Calculated properties

| crystal | space group | case | method | result |
|---|---|---|---|---|
| Ag3VO4 | C2/c | - | r²SCAN | highest spin moment of any atom 0.000 μ_B |
| LiPd7 | Fm-3m | - | GFN1-xTB (tight binding) | polycrystalline longitudinal sound velocity 3.870 km s⁻¹; polycrystalline shear wave velocity 1.363 km s⁻¹; elastic-constant Debye temperature TD 185.7 K |
| Cu2Co | Fm-3m, no. 225 | - | EAM (force field) | wavenumber of the lowest-lying optical phonon at the Brillouin zone centre (negative if imaginary) 181.4 1/cm |
| ScAlN2 | P4/mmm | - | GW (G₀W₀@PBE) | calculated min. direct gap 1.755 eV |
| CoKO2 | Cmme, no. 67 | - | LDA | magnetization M 0.00 μB per atom |
| SnSi2O6 | C2, no. 5 | - | HSE06 | calculated min. direct gap 5.433 eV |
| 2H delafossite cuprous aluminate | - | -1.2% equibiaxial strain in (0001) | PET-OMat-S (machine-learned potential) | ΔE vs. the undeformed cell 3.116 meV atom⁻¹; average in-plane stress (tensile positive) -4.224 GPa |
| ordered CdS0.5Te0.5 | R3m, no. 160 | - | PBEsol | cell volume per atom 29.3 Å³ per atom |
| WAsBr | P6_3mc, no. 186 | - | PBE+D3(BJ) | cell volume per atom 19.8 Å³ per atom |
| cesium lead triiodide | Amm2, no. 38 | - | PBEsol | crystallographic density Dx 5.077 g cm⁻³; avg. NN distance rNN 3.304 Å; a 6.373 Å; length of lattice vector b 12.16 Å; lattice parameter c 12.16 Å; minimum distance from Pb to any other atom 3.153 Å |
| Pb2CGe | P3m1 | - | PET-OMat-S (machine-learned potential) | bulk elastic modulus 46 GPa |
| Ni9Pt2Fe | P4/mmm, no. 123 | - | r²SCAN | density of states N(E) averaged over approximately EF ± 0.4 eV 1.012 states/eV per atom; electron spin polarization in an energy window around EF -67.27 %; highest spin moment of any atom 3.346 μ_B |